First-principles data

Formula, Space group, Case, measured, Method, Remark, Result
CdSiN₂, R3m, -, -, DFT-LDA, -, computed band gap 0.0 eV
MgAgAs-type LuNiSb, -, "(110) facet, 6.6 Å thick", -, DFT (PBEsol), -, work function 4.0 eV
RbLuSe₂, R3̄m, "antimony-for-selenium substitution, sublattice concentration 1/14", -, PBE+D3(BJ), -, net spin moment of the cell 1 μB; largest spin moment on one atom 0.473 μB
glaserite K₃NaS₂O₈, -, "rubidium-for-potassium substitution (20-fold site), sublattice concentration 1/9", -, PET-OMat-S+D3(BJ) (machine-learned potential), -, substitution energy 0.2 eV
SiGe₂N₄, P2₁/m, "(010) facet, 4.5 Å thick", -, DFT (PBEsol), -, mean distance to the nearest neighbour 1.745 Å; distance between the film's outermost nuclei 3.762 Å; shortest distance between two atoms 1.630 Å
w-boron nitride, P6₃mc, "germanium-for-boron substitution, sublattice concentration 1/18", -, GFN1-xTB (tight binding), -, computed gap between filled and empty levels 0.000 eV
RuNiGeSi, P2₁, "(001) facet, 4.6 Å thick", -, PET-OMat-S (machine-learned potential), -, surface energy 1.8 J/m²
BiBr3, P-31m, "sheet, 1 layer", -, PBE+D3(BJ), -, electron affinity 4.2 eV
Mg₂CdZn₂S₅, R3m, "(112̄0) facet, 7.9 Å thick", -, HSEsol, -, computed smallest direct gap 3.534 eV
NiHI, P63/mmc, -, -, vdW-DF, -, density of states within about 0.2 eV of the Fermi level 0.582 states/eV per atom
β-Ge3N4, P63/m, "(0001) surface, 4.7 Å film", -, DFT (PBEsol), -, computed band gap 0.4 eV
YAgO₂, P6₃/mmc, "cadmium-for-silver substitution, biaxially strained by +1.2% in the ordered crystal's own (0001) plane, 1 out of 8", -, SevenNet-0 (machine-learned potential), -, substitution energy -0.6 eV
CrPtTe₄, P3̄m1, -, -, PET-OMat-S (machine-learned potential), -, volume 26 Å³ per atom
smithsonite (zinc(II) carbonate), -, "neutral missing zinc atom, 40-atom host supercell", -, DFT (PBEsol), -, mean outward shift of the defect site's first shell of neighbours 0.135 Å; largest shift of a host atom 0.178 Å
tantalum(III) nitride, -, "(101̄0) slab, t ≈ 8 Å, outermost Ta atoms replaced with W", -, WC, -, density of states within about 0.2 eV of the Fermi level 0.732 states/eV per atom
In3Ga4AlP8, Pm, -, -, r2SCAN meta-GGA, -, computed widest gap near the Fermi level 1.437 eV; computed gap between filled and empty levels 1.437 eV
MgY2C2, P-6m2, "(11-20) surface, 5.6 Å film", -, DFT (PBEsol), -, computed band gap 0.0 eV
beta-trisilicon tetranitride, -, "(0001) facet, 5.8 Å thick", Si3N4 (amorphous): electron affinity 2 eV, HSE06 hybrid DFT, -, electron affinity 3.4 eV
HfVSi, P4/nmm, "(100) facet, 9.1 Å thick", -, DFT-LDA, -, density of states within about 0.2 eV of the Fermi level 0.877 states/eV per atom
Zn₈S₄Se₃Te, Pm, -, -, PET-OMAD-S (machine-learned potential), -, bulk modulus 66 GPa
AlB₂P₃, Cmc2₁, "(110) facet, 5.2 Å thick", -, PBE0@PBE, -, ionization energy 6.3 eV
gallium monoselenide, -, atomically thin sheet, -, PBE+D3, -, ionization energy 5.7 eV
BiCuSeO, P4/nmm, "(100) facet, 7.8 Å thick", -, TPSS, -, computed smallest direct gap 0.582 eV
Mo₄SSeTe₆, -, "neutral missing tellurium atom (site 3 of 6) in a sheet, 24-atom host supercell", -, DFT (PBE), doubtful, work function 4.7 eV